Calculations on polar orthorhombic (Pca21) ZrO2 ((101) film at +2% biaxial strain, single domain, axis 1 the long one and 3 along the polarization as counted from fluorite) with r²SCAN (remark: not checked against measurements) yield a d33,f (clamped film, out-of-plane) of -3.15 pm/V. With r2SCAN+rVV10, we obtain for La-substituted wurtzite Al0.75Sc0.25N (16.7% cation-site substitution) ((0001) film, +2% epitaxial strain, one Al28Sc12La8N48 SQS supercell, single-domain state) (remark: this method missed its lab check) a d33,f (clamped film, out-of-plane) of 13.62 pm/V.